| compound | symmetry | method | energy relative to the composition-weighted average of FrKCl₂ and FrKBr₂ in their R3̄m forms [meV atom⁻¹] |
|---|---|---|---|
| FrKBrCl | P2/m | HSE06 | 7.640 |